{"compound": "tetragonal V3O4", "space_group": "I41md", "method": "r2SCAN+U", "lead of the best altermagnetic order over the best other [meV per magnetic atom]": 1.3}
{"compound": "orthorhombic FeAl2", "space_group": "Fddd", "method": "r²SCAN", "lead of the best altermagnetic order over the best other [meV per magnetic atom]": -35.1}